Within r2SCAN+rVV10//rev-vdW-DF2, OH(ads) on Si-terminated t-MoSi2(112) (O precoverage = 12.1 nm⁻²) (surface cell area 1.24 nm²) (remark: the same calculation in rev-vdW-DF2 missed its lab check on clean surfaces; the surface itself rearranges; the layer rearranges into a higher form than its reference, and a lower one may exist; the layer has a lower arrangement that the search missed; may include a further rebuilding of the surface) is found to have a ΔE_f [H2O(g)/H2(g) reference] of -2.01 eV and an E_ads − E_ads(clean surface), positive if weaker of -0.54 eV.

an isolated pair of neutral Ni atoms (lowest electronic state found, relative to the separate atoms) was studied in scalar-relativistic PBE0 (remark: not checked against measurements), where its two-body interaction energy at 1.2 Å separation equals 26.62 eV, its two-body interaction energy at 1.3 Å separation equals 15.59 eV, its two-body interaction energy at 1.4 Å separation equals 8.644 eV, its two-body interaction energy at 1.5 Å separation equals 4.438 eV, its two-body interaction energy at 1.6 Å separation equals 1.866 eV and its two-body interaction energy at 1.8 Å separation equals -0.589 eV.

the gas-phase reaction Cu(iPr-amd) → Cu(CH3) + CH3CH(CH3)NC(CH3)NCHCH3 (iPr-amd: N,N'-diisopropylacetamidinate) was studied in r2SCAN+rVV10//PBE0-D3(BJ) (remark: not checked against measurements), where its 298 K enthalpy of reaction equals 129.0 kJ mol⁻¹.

Within PBEsol at r2SCAN's lattice, a complex of hydrogen in an interstitial position and oxygen replacing arsenic in cubic AlAs (defect charge 0, Cs point symmetry) (remark: further local modes may be missing) is found to have a length of the shortest H–Al bond at the defect center in a supercell of 64 lattice sites with single-k-point sampling of 1.702 Å and a mean O–Al distance over 2 neighbors of the defect O atom in a 64-site cell with one k-point of 1.876 Å.

Hf0.5Zr0.5O2:Si (6.25 cat%) in the monoclinic P21/c phase (in-plane cell vectors of the polar phase's (111) plane scaled by +3% biaxial strain, own orientation of lowest energy, one special quasi-random Hf15Zr15Si2O64 cell) was studied in r²SCAN (remark: not checked against measurements), where its smallest pseudocubic lattice constant equals 5.001 Å, its intermediate-length cell edge in the pseudocubic setting equals 5.215 Å and its longest pseudocubic lattice constant equals 5.281 Å.

Within r²SCAN, an In atom (bonded to 6 O at 2.08 to 2.46 Å) in non-crystalline In2O3 (sample 2, generated by quenching, no defect introduced) (remark: such values missed their lab check, which had only other elements; a learned potential made the glass) is found to have a ¹¹⁵In quadrupole coupling C_Q (eQV_zz/h) of 173 MHz and an asymmetry parameter η of the electric field gradient tensor of 0.74.

the ligand redistribution CoCl2(g) + Al(CH3)3(g) → Co(CH3)Cl(g) + Al(CH3)2Cl(g) was studied in PW6B95-D3(BJ)//ωB97X-D3(BJ) (remark: not checked against measurements), where its H(products) − H(reactants) at 298 K equals -7.3 kJ mol⁻¹.

NH2 adsorbed on Si(100)-(2×1), with one Cl on each dimer atom (coverage 0.85 per nm², intact) was studied in ωB97M-V//r2SCAN+rVV10 (remark: not checked against measurements; at best metastable, as a reacted form is lower in r2SCAN+rVV10; a bond of the surface opens), where its adsorption energy (negative if bound) equals -1.86 eV.

Within rev-vdW-DF2, the reaction Al(EtCp)Cl2* → AlCl2* + (EtCp)* on Al/Ni-terminated NiAl(110) (remark: this method puts whole depositions too far uphill) is found to have a reaction energy for separately adsorbed reactants and products of 0.05 eV.

Pt4/Pt(111) (unreacted with the surface) was studied in GGA-PBEsol (remark: the same calculation in r2SCAN+rVV10 missed its lab check), where its energy of the heaped or upright form less the flat-lying form equals 0.41 eV.

Within r2SCAN+rVV10, the reaction N-SiH2I* + H → N-SiH2* + HI (ligand's removal by a hydrogen atom; following N-H* + SiH2I2 → N-SiH2I* + HI; the grafted Si is bonded to one NH of the surface) on β-Si3N4(0001) with 6.0 NH2 and 6.0 NH per nm² (1.50 nm² cell) (remark: the saddle may be that of another motion) is found to have a TS bond length of the new H-I bond of 1.62 Å and a TS bond length of the scissile Si-I bond of 4.11 Å.

Magnesium replacing silicon in hexagonal TaSi2 (tantalum silicide) (space group P6222) (Δμ_i ≤ 0 and vacancy E_f ≥ 0 as the only bounds on the rich limits, no limits from other compounds) was studied in r²SCAN (remark: not checked against measurements), where its dissolution energy of Mg from bulk Mg (Ta-rich) equals 0.56 eV and its dissolution energy of Mg from bulk Mg (Si-rich) equals 1.25 eV.

the gas-phase reaction GeCl2(thf) → GeCl2 + THF (thf: tetrahydrofuran) was studied in a collision-limit estimate on r2SCAN-D4//PBE0-D3(BJ) (remark: not checked against measurements), where its log10 of the upper-bound first-order rate constant (s⁻¹) in the high-pressure limit at 200 °C equals 9.9, its log10 of the upper-bound first-order rate constant (s⁻¹) in the high-pressure limit at 300 °C equals 11.4 and its log10 of the upper-bound first-order rate constant (s⁻¹) in the high-pressure limit at 400 °C equals 12.4.

Within GGA-PBEsol, a single W adatom on a MoTe2 monolayer (remark: the same calculation in r2SCAN+rVV10 missed its lab check on metal adatoms; the adatom is metastable, as it's lower once it enters or rearranges the surface) is found to have an E_ads (vs. isolated atom, negative = bound) of -1.963 eV.

the gas-phase reaction Al(C2H5)3 → Al(C2H5)2(CH2) + CH3 was studied in a collision-limit estimate on PBE0-D3(BJ) with Lindemann falloff (remark: not checked against measurements), where its log10 of the upper limit to the rate constant in s⁻¹ at 300 °C in 100 Pa of N2 equals -11.6.

An O atom (in C2H5O3Zn; bonded to H and O; accepting an H bond from O, donating an H bond to O) of the adsorbed product of the step O-ZnEt* + O3 → O-Zn(CH2CH2-OOOH)* (earlier: ZnEt2 binds at O-H and loses Et as C2H6) on hydroxylated wurtzite ZnO(0001) (5.6 bridging OH/nm²) (areal coverage of 0.92 per square nanometer) was studied in r2SCAN on r2SCAN+rVV10 geometries (remark: the slab has an unscreened polarization field; the product may have lower forms; less sure, as electrons probably drifted into a level that the hole pulls down), where its Bader charge on O in the core-hole state, including the charge of the hole equals -0.40 e and its screening electrons gained by the adsorbate with the core hole (Bader count, which overstates charge transfer) equals 0.23.

Within B2GP-PLYP-D3(BJ)//ωB97X-D3(BJ), the gas-phase dissociative electron attachment e⁻ + TiCp(NMe2) → Ti(NMe2)⁻ + Cp (remark: not checked against measurements) is found to have a thermochemical threshold at 0 K of 3.77 eV.

Au on Ga's site in wurtzite GaN (space group P63mc) (net spin 1 μB at charge -1 and 0 μB at charge -2) was studied in DD-r2SCAN (remark: such values missed their lab check), where its E_rel (q = -1, from the q = -2 geometry) equals 0.49 eV, its dimensionless Huang–Rhys coupling constant S for the defect relaxing in charge state -1 from its charge -2 geometry equals 19, its effective vibrational quantum ħΩ at charge -1 along the generalized coordinate Q between charge states -1 and -2 equals 20 meV, its E_rel (q = -2, from the q = -1 geometry) equals 0.52 eV, its dimensionless Huang–Rhys coupling constant S for the defect relaxing in charge state -2 from its charge -1 geometry equals 21 and its effective vibrational quantum ħΩ at charge -2 along the generalized coordinate Q between charge states -1 and -2 equals 19 meV.

Within RPBE//r2SCAN+rVV10, the reaction Pt(MeCp)Me3 → Pt(MeCp)Me2* + Me* (dissociative adsorption) on bare Ru(0001) (1.01 nm² cell) (remark: not checked against measurements; the path was followed in a higher electronic state) is found to have a reaction energy from separated reactants to product of 0.67 eV.

A C atom (in C5HF6O2; bonded to 3 F and C; one of 2 alike) of reacted hexafluoroacetylacetone (enol) (split into C5HF6O2 (on Ga) and H (on O)) on amorphous InGaZnO4 surface at a coverage of 6.9 OH per nm² (areal coverage of 0.86 per square nanometer) was studied in r2SCAN ΔSCF on r2SCAN+rVV10 geometries (remark: its lab check passed, but had no case like this; one small patch, and a learned potential made the glass; the surface is metastable, as it has a lower form; other products may be lower; less sure, as electrons probably drifted into a level that the hole pulls down), where its C 1s BE (vs. E_vac of the adsorbate-free surface, one-point calibration to experiment) equals 297.56 eV.

an intermediate of the gas-phase oxidative addition Ru(C2H5)Cp(CO) + CH4 → RuH(C2H5)(CH3)Cp(CO) (singlet spin state, old bonds retained alongside the new) was studied in r2SCAN-D4//ωB97X-D3(BJ) (remark: not checked against measurements), where its H − H(separated reactants) at 298 K equals 39.5 kJ mol⁻¹.

Within ωB97M-V/C-PCM//B3LYP-D4, the aqueous cleavage of the Si-O bond of Si(OSiH3)2(OH)-OSiH3 (a cluster model of SiO2) by water (helped by NH4⁺) (3 further explicit waters, etchant at 1 mol/L, an alternative to the lowest path found, associative path) (remark: this method missed its lab check) is found to have a Gibbs free energy of activation ΔG‡ at 25 °C for the greatest climb from the reactants or any previously reached minimum of 110.9 kJ mol⁻¹.

The reaction Hf(NMe2)4 → C8H23HfN4* + H* (by C-H scission; Hf(NMe2)4 = tetrakis(dimethylamido)hafnium) at a full inhibitor layer of ethanethiol (bound by EtSH → C2H5S* + ½ H2; 6.1 per nm²), less one molecule per cell, on Cu(111) (clean surface) (supercell area 1.48 nm², p_gas = 10 Pa) was studied in transition-state theory on r2SCAN+rVV10 (remark: not checked against measurements; a product has no bond to the surface, and might desorb; an unconfirmed saddle; with estimated vibrations), where its lg(k_rev/s⁻¹), T = 250 °C equals 9.5.

Within scalar-relativistic LDA, a free pair of neutral niobium and mercury atoms (lowest-energy electronic solution found, head-on encounter, energy as E_CM) (remark: not checked against measurements) is found to have a closest-approach distance at 1 eV of 2.152 Å, a closest-approach distance at 3 eV of 2.005 Å, a closest-approach distance at 10 eV of 1.768 Å, a closest-approach distance at 30 eV of 1.512 Å, a closest-approach distance at 100 eV of 1.222 Å and a closest-approach distance at 300 eV of 0.975 Å.

Within HSE, Hf0.75Zr0.25O2 in the tetragonal P42/nmc structure with La replacing 6.25% of the cations, charge-balanced by vacancies on 1.56% of the O sites (fully relaxed Hf23Zr7La2O63 supercell, one special quasi-random structure) (remark: not checked against measurements; the tetragonal cell is distorted, and is tetragonal only on average) is found to have a calculated energy gap (counting any defect levels) of 5.63 eV.

Mo(CO)6 adsorbed on a full inhibitor layer of butanoic acid (bound by nPrCOOH + OH* → C4H7O2* + H2O; 4.5 per nm²) on a-Al2O3 with a surface OH coverage of 7.2 per nm² (supercell area 1.11 nm², p_gas = 10 Pa) was studied in transition-state theory on r2SCAN+rVV10 (remark: not checked against measurements; one patch of a glass that a learned potential made; the slab has a lower form; with estimated vibrations), where its log10(equilibrium coverage) of the molecularly adsorbed species at 250 °C, as a fraction of sites and with reactions neglected equals -8.5.

a free pair of neutral indium and thallium atoms (lowest-lying state found, taken as positive with the positive pole at Tl) was studied in scalar-relativistic r2SCAN, where its dipole moment at R = 2.6 Å equals 0.20 D.

Within binary-encounter-Bethe (BEB) theory on Hartree-Fock orbitals with an ωB97M-V threshold, gaseous ZnMe(NHtBu) (name: (tert-butylamido)(methyl)zinc) (remark: not checked against measurements) is found to have a total ionisation cross section σ_ion for 8 eV electrons of 0.0238 Å², a total ionisation cross section σ_ion for 10 eV electrons of 0.400 Å², a total ionisation cross section σ_ion for 12 eV electrons of 0.910 Å², a total ionisation cross section σ_ion for 15 eV electrons of 2.45 Å², a total ionisation cross section σ_ion for 20 eV electrons of 6.45 Å² and a total ionisation cross section σ_ion for 30 eV electrons of 12.4 Å².

Within harmonic transition-state theory on RPBE//rev-vdW-DF2, CHNH2* → NH2* + CH* over the Si-terminated (011) facet of PtSi (b < a < c) is found to have a log10(k_1/s⁻¹), forward step, T = 200 °C of -1.1, a log10(k_1/s⁻¹), forward step, T = 300 °C of 1.2 and a log10(k_1/s⁻¹), forward step, T = 400 °C of 2.9.

Tetrakis(dimethylamido)hafnium adsorbed on a full inhibitor layer of isopropanol (bound by iPrOH → C3H7O* + ½ H2; 4.0 per nm²) on W(110) (clean surface) (1.48 nm² supercell) was studied in optB88-vdW//r2SCAN+rVV10 (remark: not checked against measurements), where its energy of molecular adsorption, with negative values meaning bound equals -0.89 eV.

Within HSE06 ΔSCF on r2SCAN geometries, a complex of yttrium replacing titanium and fluorine replacing oxygen in anatase (TiO2) (charge 0, atom: F with 2 Ti at 2.15 to 2.17 Å, 1 Y at 2.25 Å and 6 O at 2.67 to 2.73 Å, part of the defect) (remark: such values missed their lab check, which had only other elements) is found to have a ΔE_B(F 1s) relative to F_O (q = +1) of -0.42 eV.

Within r²SCAN, an O atom (bonded to 2 In and 2 Zn; 3.66 Å from the defect) at interstitial H (charge -1; as H on metal; nearest metals In at 1.9 Å, Zn at 1.9 Å, Zn at 3.0 Å, In at 3.1 Å and In at 3.3 Å) in amorphous 5:1:6 indium-gallium-zinc oxide (remark: not checked against measurements; a learned potential made the glass; usually not the lowest form at this charge; without the cell's charged background, about 0.2 eV higher per unit of positive charge; with the core hole its sign may differ) is found to have an initial-state O 1s core-level binding energy shift relative to the O average in the defect-free film of 0.21 eV and an initial-state chemical shift of the O 1s XPS binding energy from the same atom's defect-free value of 0.02 eV.